First-principles data

compound & space group & functional & result \\
\hline
tetragonal Sr$_2$Ag$_3$In$_4$Sn & P$\bar{4}$m2 & r²SCAN & nearest neighbours (Ag–In) 2.72 Å; nearest neighbours (In–Sn) 2.90 Å; nearest neighbours (Sr–Ag) 3.50 Å \\
triclinic C$_7$H$_{18}$Br$_2$N$_4$OPdS & P$\bar{1}$ & r²SCAN+rVV10 & nearest neighbours (Pd–Br) 2.51 Å \\
Mg2ZrRh2 & Cmmm & r²SCAN & nearest neighbours (Mg–Rh) 2.76 Å; nearest neighbours (Zr–Rh) 2.76 Å \\
EuMo6S8 & R-3 & r²SCAN & nearest neighbours (Mo–S) 2.40 Å; nearest neighbours (Eu–S) 2.81 Å \\